Computed values

aqueous conversion of [Ni(C4H5NO4)(H2O)3] (octahedral, triplet, ligand bound by 1 amine N and 2 carboxyl O) to [Ni(C4H5NO4)(H2O)4] (octahedral, triplet, ligand bound by 1 amine N and 1 carboxyl O), balanced by liquid water; ligand, in any protonation state: iminodiacetate / PBE0-D3(BJ)/SMD//B3LYP-D4 with no outer waters (remark: not checked against measurements) / standard Gibbs energy change (ΔG°, 25 °C) 33.1 kJ mol⁻¹
HfGa2-type Al2Ti / rev-vdW-DF2 / minimum Al-Al distance 2.716 Å / closest Al-Ti contact 2.732 Å / minimum Ti-Ti distance 3.021 Å
the reaction SiHF3* → SiF3* + H* on Si-terminated TaSi2(10-12) / RPBE//rev-vdW-DF2 (remark: no saddle, as the path falls straight to the products) / E_max(proposed path) − E(adsorbed reactant) 0.39 eV / apparent barrier along the proposed path, referenced to the gas-phase reactant 0.46 eV
surface reaction Co(CH2CHCH2)(ads) + H(ads) → Co(ads) + CH3CHCH2(ads) on CoAl(110), Al/Co-terminated / r²SCAN+rVV10//rev-vdW-DF2 (remark: this method puts whole depositions too far uphill; the energy of spin polarization is rev-vdW-DF2's; the program warned about an electronic state; the slab's lower magnetic state isn't used) / energy change of the surface reaction, each species adsorbed on its own 0.35 eV